Task: estimate the HSE06 result for the sodium lutetium selenide NaLuSe$_2$ (R$\bar{3}$m).
Answer: computed electronic band gap 2.76 eV

Q: What does HSE06 give for ZrOSe (P4/nmm)?
A: The computed electronic band gap is 1.36 eV.

Task: estimate the HSE06 result for PbBrCl (P$\bar{6}$2m).
Answer: computed electronic band gap 3.62 eV

Q: What does r2SCANh give for the ruthenium cadmium hydride RuCd$_2$H$_6$ (Fm$\bar{3}$m)?
A: The computed electronic band gap is 3.93 eV.

Task: estimate the r2SCAN+D4 result for the bismuth antimonide Bi$_{11}$Sb (Pm).
Answer: computed electronic band gap 0.00 eV

Q: What does r2SCAN+rVV10 give for the lanthanum nitride LaN (Fm$\bar{3}$m)?
A: The computed electronic band gap is 0.15 eV.

Q: What does HSE06 give for VNa$_6$O$_5$Br (F$\bar{4}$3m)?
A: The computed electronic band gap is 4.12 eV.

Task: estimate the r2SCAN result for TaPbSrTlO$_6$ (P2$_1$).
Answer: computed electronic band gap 2.24 eV